{"formula": "ReSbBr", "sg": "P-6m2", "xc": "rVV10", "D_calc [g/cm3]": 9.225, "mean nearest-neighbour (NN) spacing [Å]": 2.752, "lattice constant a [Å]": 3.294, "c [Å]": 14.86, "avg. NN distance at the Sb site (3 neighbors) [Å]": 2.782}
{"formula": "Cu2InGaS4", "sg": "I-4", "xc": "PBEsol", "D_calc [g/cm3]": 4.679, "mean nearest-neighbour (NN) spacing [Å]": 2.304, "lattice constant a [Å]": 5.379, "c [Å]": 10.79, "avg. NN distance at the In site (4 neighbors) [Å]": 2.475}
{"formula": "MgYGaSnN4", "sg": "Pm", "xc": "PBEsol", "D_calc [g/cm3]": 5.244, "mean nearest-neighbour (NN) spacing [Å]": 2.042, "lattice constant a [Å]": 5.416, "b-axis length [Å]": 3.435, "c [Å]": 6.088, "lattice angle β of the conventional cell [deg]": 90.04}
{"formula": "CdSb2TiS6", "sg": "R3", "xc": "PBEsol", "D_calc [g/cm3]": 4.474, "mean nearest-neighbour (NN) spacing [Å]": 2.480, "lattice constant a [Å]": 6.662, "c [Å]": 17.27, "avg. NN distance at the Cd site (6 neighbors) [Å]": 2.700}
{"formula": "HfZrF8", "sg": "C222", "xc": "PBE+D3(BJ)", "D_calc [g/cm3]": 5.561, "mean nearest-neighbour (NN) spacing [Å]": 2.123, "lattice constant a [Å]": 4.998, "b-axis length [Å]": 10.11, "c [Å]": 4.986, "average first-shell bond length around the F site [Å]": 2.127}
{"formula": "Li2HfCoP2", "sg": "P-4m2", "xc": "PBE", "D_calc [g/cm3]": 5.331, "mean nearest-neighbour (NN) spacing [Å]": 2.531, "lattice constant a [Å]": 3.864, "c [Å]": 6.536, "avg. NN distance at the Hf site (4 neighbors) [Å]": 2.509}
{"formula": "AgCu3Co2Sn2", "sg": "Amm2", "xc": "PBE", "D_calc [g/cm3]": 9.238, "mean nearest-neighbour (NN) spacing [Å]": 2.630, "lattice constant a [Å]": 4.362, "b-axis length [Å]": 5.722, "c [Å]": 9.417, "avg. NN distance at the Co site (12 neighbors) [Å]": 2.736}
{"formula": "NbNiGe2Si2", "sg": "F222", "xc": "PBE", "D_calc [g/cm3]": 6.543, "mean nearest-neighbour (NN) spacing [Å]": 2.687, "lattice constant a [Å]": 4.720, "b-axis length [Å]": 8.195, "c [Å]": 9.265, "avg. NN distance at the Nb site (10 neighbors) [Å]": 2.713}
{"formula": "CSi3O8", "sg": "C2", "xc": "PBE", "D_calc [g/cm3]": 2.534, "mean nearest-neighbour (NN) spacing [Å]": 1.529, "lattice constant a [Å]": 6.666, "b-axis length [Å]": 6.660, "c [Å]": 6.622, "lattice angle β of the conventional cell [deg]": 90.30}
{"formula": "NbMo7", "sg": "C2/m", "xc": "LDA", "D_calc [g/cm3]": 10.34, "mean nearest-neighbour (NN) spacing [Å]": 2.702, "lattice constant a [Å]": 5.431, "b-axis length [Å]": 8.858, "c [Å]": 5.414, "lattice angle β of the conventional cell [deg]": 109.5}
{"formula": "ordered In0.5Al0.5As0.5P0.5", "sg": "Pmm2", "xc": "PBEsol", "D_calc [g/cm3]": 4.280, "mean nearest-neighbour (NN) spacing [Å]": 2.451, "lattice constant a [Å]": 4.066, "b-axis length [Å]": 4.093, "c [Å]": 5.773, "avg. NN distance at the Al site (4 neighbors) [Å]": 2.430}
{"formula": "CoNiGe2", "sg": "P2_1", "xc": "PBEsol", "D_calc [g/cm3]": 8.925, "mean nearest-neighbour (NN) spacing [Å]": 2.386, "lattice constant a [Å]": 4.602, "b-axis length [Å]": 4.614, "c [Å]": 4.607, "lattice angle β of the conventional cell [deg]": 90.21}
{"formula": "Cu2ScGaO4", "sg": "P312", "xc": "PBE", "D_calc [g/cm3]": 5.197, "mean nearest-neighbour (NN) spacing [Å]": 1.910, "lattice constant a [Å]": 5.423, "c [Å]": 11.51}
{"formula": "Mn2NF2Cl", "sg": "Pmmm", "xc": "PBEsol", "remark": "not the ground state", "D_calc [g/cm3]": 4.441, "mean nearest-neighbour (NN) spacing [Å]": 2.024, "lattice constant a [Å]": 2.954, "b-axis length [Å]": 3.846, "c [Å]": 6.495, "avg. NN distance at the Mn site (4 neighbors) [Å]": 1.931}
{"formula": "Cu3AuBr4", "sg": "I4/mmm", "xc": "PBE", "D_calc [g/cm3]": 6.912, "mean nearest-neighbour (NN) spacing [Å]": 2.669, "lattice constant a [Å]": 5.452, "c [Å]": 11.43, "avg. NN distance at the Cu site (6 neighbors) [Å]": 2.744}
{"formula": "CuVTeSe", "sg": "Pmm2", "xc": "PBEsol", "D_calc [g/cm3]": 5.655, "mean nearest-neighbour (NN) spacing [Å]": 2.429, "lattice constant a [Å]": 4.066, "b-axis length [Å]": 4.145, "c [Å]": 5.593, "avg. NN distance at the Te site (4 neighbors) [Å]": 2.587}
{"formula": "ordered Sc0.5Ga0.5N", "sg": "Fd-3m", "xc": "PBEsol", "D_calc [g/cm3]": 5.762, "mean nearest-neighbour (NN) spacing [Å]": 2.161, "lattice constant a [Å]": 8.697}
{"formula": "HfReS2Se2", "sg": "P3m1", "xc": "PBE+D3(BJ)", "D_calc [g/cm3]": 7.877, "mean nearest-neighbour (NN) spacing [Å]": 2.511, "lattice constant a [Å]": 3.438, "c [Å]": 24.17, "avg. NN distance at the Hf site (6 neighbors) [Å]": 2.589}
{"formula": "Ta8C3N5", "sg": "Pmm2", "case": "Pmm2 order with 46% unlike pairs", "xc": "PBE", "D_calc [g/cm3]": 14.63, "mean nearest-neighbour (NN) spacing [Å]": 2.191, "lattice constant a [Å]": 3.139, "b-axis length [Å]": 4.429, "c [Å]": 12.69}
{"formula": "CrWO2", "sg": "P-6", "xc": "PBE", "D_calc [g/cm3]": 10.06, "mean nearest-neighbour (NN) spacing [Å]": 2.041, "lattice constant a [Å]": 4.851, "c [Å]": 6.511, "average first-shell bond length around the Cr site [Å]": 2.100}
{"formula": "Cs2AgAsCl6", "sg": "P4/mmm", "xc": "PBEsol", "D_calc [g/cm3]": 3.994, "mean nearest-neighbour (NN) spacing [Å]": 2.710, "lattice constant a [Å]": 5.069, "c [Å]": 10.70, "avg. NN distance at the As site (6 neighbors) [Å]": 2.507}
{"formula": "TlInAsCl", "sg": "Fmmm", "xc": "PBE", "D_calc [g/cm3]": 5.989, "mean nearest-neighbour (NN) spacing [Å]": 2.847, "lattice constant a [Å]": 7.089, "b-axis length [Å]": 10.99, "c [Å]": 12.23, "avg. NN distance at the Cl site (2 neighbors) [Å]": 2.671}
{"formula": "Mo3TiN4", "sg": "R-3m", "xc": "PBEsol", "D_calc [g/cm3]": 8.379, "mean nearest-neighbour (NN) spacing [Å]": 2.116, "lattice constant a [Å]": 2.919, "c [Å]": 31.57, "avg. NN distance at the Mo site (6 neighbors) [Å]": 2.166}
{"formula": "Ru3Co2Ni3", "sg": "P-4m2", "xc": "PBEsol", "D_calc [g/cm3]": 10.73, "mean nearest-neighbour (NN) spacing [Å]": 2.521, "lattice constant a [Å]": 3.569, "c [Å]": 7.254, "avg. NN distance at the Ru site (12 neighbors) [Å]": 2.542}